Calculated properties

PBEsol run on Ta2W2GeSi7 in Imm2, 1 + 1 superlattice finished: enthalpy of formation = -0.43 eV atom⁻¹
PW91 run on InAlCu2Ni2 in P3m1, 2/2 superlattice finished: enthalpy of formation = 0.11 eV atom⁻¹
rev-vdW-DF2 run on Ta2TiZrSi3Ge in Pm, 1/1 superlattice (remark: doubtful: it includes the strain energy of another functional's geometry) finished: enthalpy of formation = -0.36 eV atom⁻¹
PET-OMat-S (machine-learned potential) run on Ga4PAsBi2 in Cm finished: enthalpy of formation = -0.08 eV atom⁻¹
r2SCAN run on ZrWSn2S8 in C2/m finished: enthalpy of formation = -0.77 eV atom⁻¹
PBE run on B2 MgLi finished: enthalpy of formation = -0.07 eV atom⁻¹
PBE+D3(BJ) run on Ce2TeI2, freestanding sheet finished: enthalpy of formation = -1.40 eV atom⁻¹
MACE-MPA-0 (machine-learned potential) run on Ta2CN in Pmm2 finished: enthalpy of formation = -0.68 eV atom⁻¹